[LAK on r2SCAN geometries] reduced-density amorphous InGaZnO4 (ρ = 4.75 g cm⁻³), Ga atom (bonded to 4 O; 3.54 Å from the defect) at an O vacancy (charge +2; the missing O was bonded to 1 In, 1 Ga and 1 Zn; nearest metals Zn at 1.7 Å, In at 2.3 Å, Ga at 2.3 Å, Ga at 3.3 Å and Zn at 3.5 Å) (remark: such values missed their lab check; a learned potential made the glass): gallium-71 quadrupolar coupling C_Q = -12.3 MHz